First-principles data

HSE06 hybrid DFT gives tetragonal AgHg2GaTe4 (I-42m) (+2.4% biaxial strain in the (001) plane) a theoretical band gap of 0.45 eV. r2SCAN meta-GGA gives rhombohedral CaBiO3 (R3) (at 5 GPa) a volume of 14.1 Å³ per atom. DFT-LDA predicts that rhombohedral Ga3Al2P2N3 (R3m) has a density of states within about 0.2 eV of the Fermi level of 0.079 states/eV per atom. WC gives RbBaHgBi (F-43m) a hole mass (harmonic mean over directions) of 0.373 m_e. PET-OMAD-S (machine-learned potential) predicts that orthorhombic SnPbGeSi (I212121) has a formation energy of 0.18 eV per atom. MACE-MPA-0 (machine-learned potential) predicts that cubic TiRu7 (Fm-3m) (remark: without LO-TO splitting) has a highest zone-center phonon of 165 cm⁻¹. DFT-LDA predicts that monoclinic La2AlIn3Te6 (Cm) (remark: doubtful: the cell and its end members may not have kept one structure) has an energy of mixing from LaInTe2 and AlInTe2 in the R3m structure of 50.39 meV/atom. PET-OMat-S (machine-learned potential) gives ε-NiIn a lowest optical phonon at the zone centre (negative if imaginary) of 72.45 cm⁻¹. MS1 gives MgZnSn2O6 (Imm2) a volume of 17.0 Å³ per atom. DFT (PBEsol) predicts that hexagonal PdGaO2 (P63/mmc) has a lowest optical phonon at the zone centre (negative if imaginary) of 58.52 cm⁻¹, a resistivity from phonons at 300 K (in the basal plane) of 3.113 μΩ cm, a resistivity from phonons at 300 K (along c) of 63.49 μΩ cm, an electron-phonon coupling constant λ of 0.067 and an electrons' mean free path at 300 K of 54.49 nm. PET-OMAD-S (machine-learned potential) gives tetragonal ordered In0.6Ga0.4P (I-4m2) (remark: without LO-TO splitting) a highest zone-center phonon of 348 cm⁻¹. optB88-vdW predicts that NbCuZn2 (Cmmm) has a density of states within about 0.4 eV of the Fermi level of 0.417 states/eV per atom. sX-LDA gives GaCl2Br (C2/m) (at 6 GPa) a theoretical smallest direct gap of 4.674 eV. DFT-LDA predicts that rhombohedral Zr2CO (R-3m) has a formation energy of -2.13 eV per atom. vdW-DF2 gives rhombohedral InSc3SeTe5 (R3m) (remark: doubtful: the gap is so narrow that the bands may be inverted) a hole mass (harmonic mean over directions) of 0.537 m_e. r2SCAN meta-GGA gives tetragonal Mg4LaSi3 (P4/mmm) (on the lattice of Mg4LaGa3) a density of states within about 0.2 eV of the Fermi level of 0.326 states/eV per atom.